Calculated properties

- monoclinic Na2YSbTe4 in P2/m, No. 10: PET-OMat-S (machine-learned potential) lowest optical phonon at the zone centre (negative if imaginary) 40.24 cm⁻¹
- NaLiZrSe3 in C2/m, +1.6% biaxial strain in the (001) plane, other dimensions held: r2SCAN meta-GGA lowest optical phonon at the zone centre (negative if imaginary) 52.64 cm⁻¹